{"compound": "Sc₂CF₂", "space_group": "R3̄m, no. 166", "method": "r2SCAN+rVV10", "remark": "without LO-TO splitting", "highest-frequency Γ mode without LO–TO splitting [cm⁻¹]": 684}